RPBE predicts that the (112̄0) facet of InGa₄Sb₅ (indium gallium antimonide) (space group No. 160) (film thickness 6.6 Å) has an electron affinity of 4.3 eV.
r²SCAN+rVV10 predicts that a 2D sheet of MoPtS₃Se (space group No. 6) (3 monolayers) has an electron affinity of 5.6 eV.
PBE gives the (010) facet of GeSc₂SeTe₃ (space group No. 44) (film thickness 5.9 Å) an electron affinity of 4.2 eV.
HSE03 gives the (11-20) surface of SnGeSeTe (space group R3m) (6.3 Å film) an electron affinity of 4.1 eV.
HSE06@PBE predicts that the (100) facet of CsRbO₂ (cesium rubidium oxide) (space group No. 44) (film thickness 10.5 Å) has an electron affinity of 0.9 eV.
rev-vdW-DF2 predicts that a sheet of CdSnS2 (space group R3m) (2 layers) (remark: doubtful) has an electron affinity of 5.8 eV.
PBEsol gives Cd substituting for Ga in a sheet of GaS (1 in 18) (remark: doubtful) an electron affinity of 5.9 eV.
HSE06 predicts that the (11-20) surface of CaMgTe2 (space group P3m1) (9.5 Å film) has an electron affinity of 2.7 eV.
MS2 predicts that the (101̄0) facet of SrMg₂FeH₈ (strontium magnesium iron hydride) (space group No. 164) (film thickness 7.8 Å) (remark: doubtful) has an electron affinity of 1.7 eV.
SCAN gives the (100) facet of Mg₄ZnO₅ (magnesium zinc oxide) (space group No. 12) (film thickness 4.3 Å) an electron affinity of 3.8 eV.
optB88-vdW predicts that the (010) facet of SiGe₂N₄ (space group No. 11) (film thickness 4.5 Å) has an electron affinity of 5.6 eV.
HSEsol gives the (11-20) surface of In2AlSb3 (space group P3m1) (6.7 Å film) an electron affinity of 4.6 eV.
HSE06 gives the (110) facet of sodium chloride (film thickness 11.9 Å) an electron affinity of 1.6 eV. In the lab, NaCl (Fm-3m) shows an electron affinity of 0.5 eV.
HSE06@PBE gives the (100) facet of Ag₂IBr (space group No. 129) (film thickness 6.4 Å) an electron affinity of 4.6 eV.
PBEsol+D3 predicts that the (010) facet of RbAuBr₃ (rubidium gold bromide) (space group No. 12) (film thickness 11.2 Å) has an electron affinity of 5.3 eV.
PBEsol predicts that the (010) facet of GaAlAs₂ (gallium aluminum arsenide) (space group No. 26) (film thickness 6.9 Å) has an electron affinity of 3.9 eV.